DFT results

DFT-PBEsol predicts that the (010) surface of orthorhombic ordered PtGe0.5Si0.5 [Pmc21, No. 26] (18.0 Å slab) has an average nearest-neighbor distance ⟨dNN⟩ of 2.423 Å, a height difference between the highest and lowest nuclei in the film of 16.59 Å and a separation of the closest pair of atoms of 2.341 Å.

vdW-DF2 predicts that a neutral Nb vacancy defect in tetragonal Nb1 W2 [I4/mmm, No. 139] (periodic cell with 27 atoms) has a density of states within about 0.4 eV of the Fermi energy of 0.655 states/eV per atom.

PET-OMat-S (machine-learned potential) predicts that a neutral I vacancy defect in trigonal Br1 Ge1 I1 [P3m1, No. 156] (relative to the pure elements, supercell of 27 atoms) (remark: doubtful: it includes the strain energy of another functional's geometry) has an E_form of 2.06 eV.

DFT-PBE gives orthorhombic Al2 As2 In3 Sb3 [Imm2, No. 44] (remark: without LO-TO splitting) a highest optical phonon frequency at Γ of 318 cm^-1.

rev-vdW-DF2 predicts that a 2D form of rhombohedral Ge1 Sb2 Se1 Te3 [R3m, No. 160] (1-layer slab) has a cleavage energy Ecl of 0.38 J/m2.

DFT-PBEsol predicts that a Na atom occupying a K lattice site (8-fold site) in tetragonal K3 O8 Ta1 [I-42m, No. 121] (1 out of 6) has a calculated largest Eg near the Fermi energy of 3.052 eV and a calculated HOMO-LUMO energy gap ΔEHL of 3.052 eV.

DFT-PBE predicts that Sn2S3Te [Ima2] has a formation energy per atom of -0.26 eV/atom.

DFT-PBEsol gives monoclinic ordered Hf0.5Zr0.5O2 [P21/c, No. 14] a directionally averaged hole effective mass (harmonic mean) of 1.949 m0.

DFT-PBE gives the (101) surface of tetragonal B1 Fe2 [I4/mcm, No. 140] (4.8 Å slab) a magnetization M of 1.45 μB/atom.

PBE+D3 gives the (11-20) surface of GaAlBi2 [P3m1] (6.7 Å film) (remark: doubtful: it includes the strain energy of another functional's geometry) a surface energy σ of 0.46 J/m2.

DFT-PBEsol gives the (010) surface of NbW3 [Cmmm] (4.5 Å film) a density of states within about 0.2 eV of the Fermi energy of 0.924 states/eV per atom.

r2SCAN+rVV10 predicts that a Ge atom occupying a Sn lattice site in trigonal ordered Sn0.2Si0.8C [P3m1, No. 156] (1 out of 4) (remark: doubtful: it includes the strain energy of another functional's geometry) has a substitutional energy of -1.82 eV.

DFT (LDA) predicts that a neutral H interstitial in FeNbS4 [P-6m2] (24-atom cell, from the pure elements) (remark: doubtful: it includes the strain energy of another functional's geometry) has an E_form of 0.94 eV.

HSE06@PBE predicts that the (11-20) surface of trigonal Al1 Ga1 In1 P3 [P3m1, No. 156] (5.9 Å slab) has a calculated smallest valence-to-conduction band gap at the same k-point of 1.381 eV.

DFT-PBE gives cubic C3 Hf4 N1 [Pm-3m, No. 221] a density of states within about 0.4 eV of the Fermi energy of 0.178 states/eV per atom, a GH of 191.0 GPa, an aggregate Young's modulus Y (VRH) of 454.1 GPa, a mixing enthalpy with respect to Fm-3m HfN and Fm-3m HfC of -58.58 meV atom⁻¹, a ν (Hill average) of 0.189 and a longitudinal wave speed cL in a polycrystal of 6.234 km/s.

DFT-PBEsol gives a 2D form of S2 Zr1 an ionization energy of 6.37 eV.